At the r2SCAN molecular dynamics level, the recoil ejection of H from the surface of (110)-oriented tungsten with 1.2 × 10¹⁴ hydrogen atoms/cm² added to its bare surface (outward normal impulse on an outermost hydrogen atom bound to the surface via 3 tungsten neighbors, recoil energy 3.276 eV, one trajectory in a 0.85 nm² simulation cell at 0 K) shows a height of the H atom above its initial position at 2.21 fs of 0.54 Å, a height of the H atom above its initial position at 4.79 fs of 1.07 Å, a height of the H atom above its initial position at 8.27 fs of 1.58 Å, a height of the H atom above its initial position at 12.52 fs of 2.01 Å and a height of the H atom above its initial position at 19.65 fs of 2.51 Å.